{"formula": "Sc4Au3", "sg": "R-3m", "xc": "DFT-r2SCAN", "enthalpy of formation [eV per atom]": -0.71}